DFT results

With r2SCAN+rVV10, we obtain for the point defect Ge(Si) in LuRu₂Si₂ in #139 (1 of 10 replaced) a ΔE_sub of 0.7 eV.